Simulation summary

Experiment gives Ga2O3 (β, C2/m) a smallest direct gap of 4.9 eV (ARPES). We ran mBJ on post-perovskite Ga2O3 and found that its computed Eg^dir is 3.615 eV. When W2S3Se (P-3m1) is calculated with PBE+D3(BJ), the volume per atom is 18 Å3/atom. We ran HSE06@PBE on MgZn5O6 (R3) (-2% biaxial strain in the (0001) plane) and found that its computed Eg^dir is 2.849 eV. When Y2ScAlO6 (P4/mmm) (at 10 GPa) is calculated with DFT (PBEsol), the computed energy gap is 2.4 eV. We ran PET-MAD-S 1.6 (machine-learned potential) on Al3Ti (I4/mmm) (in the unit cell of VAl3) (remark: without LO-TO splitting) and found that its highest optical phonon frequency at Γ is 398 cm^-1. We ran DFT (PBEsol) on ScYN2 (P4/mmm) (uniaxial [100] strain of -3%) and found that its volume per atom is 13 Å3/atom. When a two-dimensional crystal of GaIn3Te4 is calculated with DFT (PBE), the valence band maximum below the vacuum level is 5.4 eV. We ran DFT (PBE) on Cd3S2Se (P3m1) ((0001) in-plane biaxial strain of +0.75%) and found that its hole effective mass (harmonic mean over directions) is 0.315 m0, its strain energy per atom is 0.694 meV per atom and its average in-plane stress (σxx + σyy)/2 (tensile > 0) is 0.642 GPa. We ran PBE+D3(BJ) on Sn2S3Se (Pmc21) (+2.4% [010] uniaxial strain, lateral dimensions fixed) and found that its strain energy per atom is 4.471 meV per atom and its longitudinal stress in uniaxial tension (+) or compression (−) is 2.598 GPa. We ran PBE+U on NaNiMn3O8 (Cm) and found that its a-axis length is 12.13 Å, its b lattice parameter is 3.853 Å, its c lattice constant is 6.323 Å and its angle between the a and c axes of the conventional cell is 108.2 deg. When Ta2NbN3 (P3) is calculated with DFT (PBEsol) (remark: doubtful: the average over energy may be far from the value at the Fermi level itself, and can even change the other way), the DOS within ~0.4 eV of EF is 0.122 states/eV per atom. When AlMoN2 (P-3m1) is calculated with PET-OMat-S (machine-learned potential) (remark: without LO-TO splitting), the highest optical phonon frequency at Γ is 724 cm^-1.